First-principles data

With MACE-MPA-0 (machine-learned potential), we obtain for Bi replacing Sb (Bi_Sb) (4-fold site) in Cu2Mg2Ba3Sb4 (P-3m1, #164) (1 in 16) a substitutional energy of 0.43 eV.

Calculations on Nb replacing Ti (Nb_Ti) in Cu4RhTi (F-43m, #216) (1 in 4) with AM05 yield a density of states within about 0.4 eV of the Fermi energy of 0.587 states/eV per atom.

With GGA-PBEsol, we obtain for a (001) film of Ru2Co3 (about 13 Å thick ({110} on the underlying cubic axes)) an a of 2.587 angstrom, a b of 3.576 angstrom, a mean nearest-neighbour (NN) spacing of 2.420 angstrom and a height difference Δz between the highest and lowest atoms of 11.02 angstrom.

With GGA-PBEsol, we obtain for the NiLa3 (100) surface (Pnma, #62) (7.0 Å film) a density of states within about 0.2 eV of the Fermi energy of 1.214 states/eV per atom.

With SevenNet-0 (machine-learned potential), we obtain for Ru2CsAsP (Cmcm, #63) a formation energy from the elements of -0.52 eV atom⁻¹.

With GGA-PBEsol, we obtain for the (010) surface of Rh4NiZn (C2/m) (3.9 Å film) a magnetization M of 0.25 μB per atom.

With SevenNet-0 (machine-learned potential), we obtain for Au3PdCu2Ca6 (Cmmm, #65) a VRH shear modulus G of 18.05 GPa, a Young's modulus E in the Hill approximation of 48.00 GPa, a maximum zone-centre phonon frequency ω_max of the modelled cell of 194.3 1/cm, a ΔH_mix relative to Ca2PdAu (P4/mmm) and Ca2CuAu (P4/mmm) of -4.249 meV atom⁻¹, a νH of 0.330 and a longitudinal sound velocity vl (polycrystalline) of 3.353 km s⁻¹.

Calculations on AgInSeTe (Cc) with HSE yield a computed E_gap of 0.97 eV.